Calculated properties

the reaction CCH2CH2CCCH2CHC* → CCH2CH2CCCHCHC* + H* on Ir(111); r2SCAN+rVV10//rev-vdW-DF2 (remark: not checked against measurements); ΔE of reaction with adsorbates at infinite separation: 0.11 eV
loss of F from Al(N(CH3)2)F* to form Al(N(CH3)2)* and F* on the mixed Al/Ni termination of NiAl(110); rev-vdW-DF2 (remark: this method puts whole depositions too far uphill); ΔE of reaction with adsorbates at infinite separation: 1.16 eV